Simulation summary

formula	space group	case	functional	remark	result	experiment
KLuRuH6	F-43m, cubic	-	DFT (PBEsol)	without LO-TO splitting	highest optical phonon frequency at Γ 1802 cm-1	-
NaTbO2	I41/amd	-0.5% biaxial strain in the (001) plane	PBEsol+U	-	highest spin moment of any atom 5.888 μ_B	-
half-Heusler HfPtGe	F-43m, cubic	-	GLLB-SC	-	hole effective mass mh* harmonically averaged over directions 0.297 m_e	-
ordered Sn0.5Si1.5GeN4	Pm, monoclinic	-	HSEsol+SOC	-	calculated energy band gap 4.21 eV	-
InAl2PAs2	I-4m2	-	DFT-LDA	-	Debye temperature from elastic constants 349.0 K; hole effective mass mh* harmonically averaged over directions 0.203 m_e	-
ReSSe	P-3m1, trigonal	-	OFR2	-	density of electronic states g(E) within roughly 0.2 eV on either side of the Fermi level 0.644 states/eV per atom	-
Ti3Ir	Cmcm	-	optPBE-vdW	-	formation energy from the elements -0.58 eV per atom	-
CuPt-ordered Ga0.5Al0.5As	R3m, rhombohedral	0.5 GPa	DD-RSH-CAM	-	calculated energy band gap 1.81 eV	-
ordered AlP0.5Sb0.5	Pmn21, orthorhombic	same cell size and shape as Ga2PSb	HSE06 hybrid DFT	-	calculated minimum direct band gap 1.124 eV	-
Ba4SbI5	C2/m, monoclinic	-	DFT (PBEsol)	-	formation energy from the elements -1.79 eV per atom	-
ordered In0.6Ga0.2Al0.2Sb	R3m, rhombohedral	-	DFT (PBEsol)	-	volume 32.3 Å³/atom	-
Al2AsSb	Pmn21	at 1.5 GPa	r2SCAN meta-GGA	-	maximum first-shell Sb–neighbour separation r_max 2.644 Å; dilatation ΔV/V -2.208 %	-
W2ZnO4	Fd-3m, cubic	-2.25% (111) biaxial strain	DFT-LDA	-	volume 10.7 Å³/atom	-
ordered Zr0.5Ti0.5Si	Pmc21, orthorhombic	-	DFT-LDA	doubtful: it includes the strain energy of another functional's geometry	relative energy vs. the Pmn21 polymorph 23.33 meV per atom	-
NaBO2	I-42d, tetragonal	-	rSCAN	doubtful: it includes the strain energy of another functional's geometry	formation energy from the elements -2.42 eV per atom	NaBO2 (R-3c): formation enthalpy -977 kJ/mol (298 K)
SiCO4	P1, triclinic	-	MACE-MPA-0 (machine-learned potential)	-	bulk modulus K 61 GPa	-